DFT results

## O diffusion along the Σ3 (112)[1-10] symmetric tilt grain boundary in fcc Rh
RPBE results
remark: the same calculation in r2SCAN missed its lab check
segregation energy from the Rh lattice interior, most stable bulk site as reference (negative = stable segregation): -0.90 eV